DFT results

1. HCl adsorbed on Ni-terminated δ-Ni2Si(100) (axes b < a < c) precovered with 11.5 H per nm², 1.05 nm² cell: rev-vdW-DF2 (remark: an adsorbed state may be short-lived) nearest surface Ni distance from adsorbate Cl 2.40 Å, intramolecular Cl–H bond length of the adsorbed species 1.30 Å
2. α-Al2O3 (space group R-3c), interstitial Rh, charge 0, spin 1/2, about C1 symmetry, nucleus: Al with 6 O at 1.85 to 1.97 Å, 3.99 Å from the atom with the most spin: PBEsol on HSE06 geometries (remark: the isotropic part lacks core polarization) ²⁷Al Fermi contact coupling A_iso 21.1 MHz, b(²⁷Al) = (A∥ − A_iso)/2 1.54 MHz
3. Al vacancy close to the SiO₂/Al₀.₂₅Ga₀.₇₅N interface for the two polar orientations of Al₀.₂₅Ga₀.₇₅N, 0.6 Å into the Al0.25Ga0.75N from interface 1, the metal face, (0001), of Al0.25Ga0.75N against SiO2, at a site bonded to 3 N + 1 O: TASK (remark: one site in one model; the defect moves or rebonds away from this site; includes a wider rearrangement of the stack; not converged with the cell's size; the same calculation in HSE06 missed its lab check) defect effective U parameter centered on charge state +3 1.47 eV
4. w-AlN, complex of a N monovacancy and a Be-on-Al substitution, charge -1, spin 1/2, about Cs symmetry, nucleus: Al with 3 N at 1.92 to 1.96 Å, 2.98 Å from the atom with the most spin, mean of 2 alike: r²SCAN on HSE06 geometries spin-up minus spin-down electron count in the atom's Voronoi cell 0.153 electrons
5. adsorbed ScBr₃ on Al₃Sc(111) (mixed Al/Sc termination, CH₃CH(CH₂)CH₃ precoverage 3.4 nm⁻²), 1.16 nm² surface supercell: RPBE//rev-vdW-DF2 (remark: the same calculation in rev-vdW-DF2 missed its lab check on clean surfaces; the layer rearranges into a higher form than its reference, and a lower one may exist) adsorption energy ΔE_ads (exothermic negative) 1.00 eV, change in adsorbate binding energy from the clean surface (positive = weakened, negative = strengthened) 2.97 eV
6. amorphous Ga-Zn oxide (Ga:Zn = 1:5), O atom (bonded to 1 Ga and 3 Zn; 3.65 Å from the defect) at an O vacancy (charge 0; the missing O was bonded to 4 Zn; nearest metals Zn at 1.6 Å, Zn at 1.7 Å, Zn at 1.9 Å, Zn at 2.4 Å and Zn at 3.1 Å): HSE06 on r²SCAN geometries (remark: such values missed their lab check; a learned potential made the glass) electric quadrupole coupling constant C_Q of the O-17 nucleus 2.86 MHz
7. H elimination from adsorbed cyclo[CCHCHCHCH] to adsorbed cyclo[CCCHCHCH] plus adsorbed H on the Al-terminated Ni₂Al₃(101̄1) surface: r²SCAN+rVV10//rev-vdW-DF2 (remark: the same calculation in rev-vdW-DF2 missed its lab check; the barrier may be far too high, as the path may not begin at the reactant's lowest pose) activation energy (Ea) relative to the adsorbed reactant state 1.30 eV
8. wurtzite ZnS alloyed with Cd at 41.7% of the cation sites, stress-free, one Zn₂₈Cd₂₀S₄₈ SQS, homogeneous ferroelectric reversal along the path through the layered-hexagonal nonpolar reference: r2SCAN meta-GGA (remark: the same calculation in r2SCAN+rVV10 missed its lab check; real films switch at far lower fields) Ec,int from the path's maximum slope, forward direction 31.0 MV/cm, Ec,int from the path's maximum slope, backward direction 32.1 MV/cm